Compound  Symmetry  Theory  Result
Li₃Rh₂NpSe₆  C2/m  r2SCAN meta-GGA  calculated band gap 0.5 eV
Ca₂Rh₃As  R3̄m  r2SCAN meta-GGA  volume 18 Å³/atom
Ti3SnN2  P63/mmc  r2SCAN meta-GGA  elastic constant (C11) 301 GPa; elastic constant (C12) 74.3 GPa; elastic constant (C13) 147 GPa; elastic constant (C33) 314 GPa; elastic constant (C44) 111 GPa
Ca₃ScRhO₆  R3̄c  r2SCAN shifted to the HSE06 gap  refractive index at long wavelengths 2.07; electronic permittivity 4.29; refractive index at 589 nm 2.12; birefringence at long wavelengths 0.155; birefringence at 589 nm 0.174; Abbe number 30
Na6BiF12  P-1  r2SCAN meta-GGA  mean Bader basin volume (Na) 8.4 Å³; mean Bader basin volume (Bi) 11.7 Å³; mean Bader basin volume (F) 16.5 Å³
SrRu₂O₈  C2/c  r2SCAN meta-GGA  quadrupole coupling size (Ru) 35.8 MHz; highest NQR line (Ru) 9.96 MHz
V₂MnCoIr₂Al₂  P4̄m2  r2SCAN meta-GGA  electrons per atom (filled shells, Ir 5d) 8.0; band centre from the Fermi level (filled shells, Ir 5d) -4.00 eV; electrons per atom (filled shells, Al 3p) 2.6; band centre from the Fermi level (filled shells, Al 3p) -4.19 eV
Ra₂CuWO₆  I4/mmm  r2SCAN+U  sizes of spin moments (with spin-orbit coupling, Cu) 0.71 μB